When SrMgGa4 (P6/mmm) is calculated with PET-OMAD-S (machine-learned potential), the C44 is 29.90 GPa, the Hill-averaged Poisson ratio is 0.258, the longitudinal sound velocity vl (polycrystalline) is 3.858 km s⁻¹, the isotropic aggregate VS is 2.202 km s⁻¹ and the Debye temperature (elastic) is 265.2 K.
When Na4NpO5 (No. 87) is calculated with DFT (r2SCAN) (remark: doubtful), the C44 is 46.10 GPa, the Hill-averaged Poisson ratio is 0.215, the longitudinal sound velocity vl (polycrystalline) is 4.547 km s⁻¹, the isotropic aggregate VS is 2.739 km s⁻¹ and the Debye temperature (elastic) is 384.9 K.